* La2RuAlO6 (P4/mmm): PBE (remark: doubtful) highest spin moment of any atom 0.454 μB
* Ca2NH (P-3m1), +1.5% shear strain between [11-20] and [1-100]: PW91 (remark: without LO-TO splitting) highest phonon wavenumber at q = 0 (without LO–TO splitting) 757 cm⁻¹
* potassium hexahydridoplatinate(IV) (Fm-3m): PBEsol atomic volume 14.3 Å³/atom
* tantalum(V) oxide (Cmmm): HSE06@PBE calculated band gap 4.01 eV [measured: Ta2O5 (phase not stated): band gap 3.9 eV]
* Ni2GeSi (Pmn21): PBEsol density of states within about 0.2 eV of the Fermi energy 0.286 states/eV per atom
* Co2PtNi2 (R-3m): PBEsol formation energy 0.06 eV/atom
* Hf2ZrNbO8 (I-42m): PBE (remark: doubtful: it includes the strain energy of another functional's geometry) formation energy -3.11 eV/atom
* Pt2Ni2GeSi3 (Pm): PBEsol atomic volume 13.8 Å³/atom
* InGaAl2O6 (R3), at 7.5 GPa: PBEsol (remark: without LO-TO splitting) highest phonon wavenumber at q = 0 (without LO–TO splitting) 718 cm⁻¹
* Ruddlesden–Popper Sr3Ti2O7: PBE effective mass of electrons 0.62 m_0
* Co3RhAl4 (Im-3m), -2.25% biaxial strain in the (110) plane: LAK density of states within about 0.2 eV of the Fermi energy 0.330 states/eV per atom
* SnGe4SeTe4 (Cm), +2% biaxial strain in the (010) plane: r2SCAN effective mass of electrons 0.24 m_0
* SnGeSe2 (Pmn21): rev-vdW-DF2 (remark: doubtful) effective mass of electrons 0.22 m_0
* lithium bisulfide (Pcca): r2SCAN calculated minimum direct band gap 3.969 eV
* RbRu2Ge2 (Fddd), +2% biaxial strain in the (100) plane: PBE cell length a 6.597 Å, unit-cell parameter b 10.84 Å, unit-cell parameter c 12.62 Å, mass density 6.373 g/cm3, average nearest-neighbor distance 2.644 Å, d_min(Ru–first shell) 2.428 Å
* GeHfO4 (F-43m): PBEsol effective mass of electrons 0.76 m_0
* Hf3WTi2N6 (C2/m): PET-OMAD-S (machine-learned potential) (remark: without LO-TO splitting) highest phonon wavenumber at q = 0 (without LO–TO splitting) 617 cm⁻¹
* HfTi3O8 (Immm), +3.6% biaxial strain in the (001) plane, other dimensions held: r2SCAN (remark: doubtful) strain energy Es 52.08 meV per atom
* BaSrSnPbO6 (Pmm2): PBEsol density of states within about 0.2 eV of the Fermi energy 0.059 states/eV per atom
* In2PAs (P-4m2), +1.5% uniaxial strain along [001]: PBEsol lowest zone-center optical phonon frequency (negative if imaginary) 58.68 cm⁻¹
* Be4La2YScO10 (P1), -2% uniaxial strain along [001]: PBEsol strain energy Es 2.138 meV per atom, longitudinal stress in uniaxial tension (+) or compression (−) -3.132 GPa
* Ni3Sn3Si (Cm): PET-OMat-S (machine-learned potential) Voigt–Reuss–Hill shear modulus 43.09 GPa, aggregate Young's modulus Y (VRH) 113.8 GPa, Poisson's ratio (Hill) 0.320, longitudinal wave velocity of the polycrystalline aggregate 4.538 km/s, shear sound speed (polycrystalline) 2.334 km/s, ΘD (elastic) 303.8 K
* Cr4AlPbC2 (P-6m2): PBEsol atomic volume 12.1 Å³/atom
* PbSc2TiO6 (R32): r2SCAN effective mass of electrons 1.81 m_0
* lithium formate monohydrate (LiCH3O3), at 1 GPa: r²SCAN+D3(BJ) calculated minimum direct band gap 5.854 eV
* GeSSe, sheet, -2.4% uniaxial strain in its plane, at right angles to a shortest lattice vector: PBE lowest zone-center optical phonon frequency (negative if imaginary) 104.8 cm⁻¹
* SrPbTi2O6 (P4/mmm), -3% biaxial strain in the (001) plane, other dimensions held: r2SCAN (remark: doubtful) effective mass of electrons 0.63 m_0
* antimony sulphoiodide (Pnma), +2.25% uniaxial strain along [001], other dimensions held: LDA effective mass of electrons 0.30 m_0
* Mn2SeTe (P-6m2), -1% biaxial strain in the (11-20) plane: BLYP highest spin moment of any atom 3.900 μB
* ZrTa2Nb2N5 (I4/mmm): PET-OMAD-S (machine-learned potential) C44 78.11 GPa
* elemental iron (Fm-3m): AM05 (remark: doubtful) density of states within about 0.2 eV of the Fermi energy 1.603 states/eV per atom, Fermi velocity averaged over the Fermi surface 3.771 10⁵ m/s
* SrZrZn4Sb4 (P2/m), +1.5% biaxial strain in the (001) plane: PBEsol density of states within about 0.2 eV of the Fermi energy 0.475 states/eV per atom